First-principles data

r2SCAN+rVV10 gives the etch step (*N)SiF3 + HF(g) + NH3(g) → *NH + NH3(g) + SiF4(g) (HF breaking the last Si-N back bond, with NH3 as the proton's relay; once the site has reacted with 2 HF) on β-Si3N4(0001) with 6.0 F and 6.0 NH per nm² (1.50 nm² cell) (remark: not checked against measurements) a co-adsorption energy of the two reactant molecules (negative if bound) of -1.36 eV, an E_rxn (non-interacting products minus non-interacting reactants) of -0.77 eV, an E(adsorbed products) − E(separated reactants) of -1.58 eV and an E_des (both gaseous products together) of 0.81 eV.
HSE06-D3(BJ)//r2SCAN+rVV10 gives the etch step (*CH2)Si(CH3)3 + HF(g) + NH3(g) → *CH3 + NH3(g) + SiF(CH3)3(g) (HF breaking the last Si-C back bond, with NH3 as the proton's relay) on (101)-oriented α-cristobalite SiO₂ with 4.9 single surface silanol groups per square nanometer (lateral cell size: 1.63 nm²) (remark: not checked against measurements) a co-adsorption energy of the two reactant molecules (negative if bound) of -1.55 eV, an E_rxn (non-interacting products minus non-interacting reactants) of -1.09 eV, a ΔE_rxn (separated reactants → separated products, best site found) of -1.15 eV, an E(adsorbed products) − E(separated reactants) of -2.08 eV and an E_des (both gaseous products together) of 0.99 eV.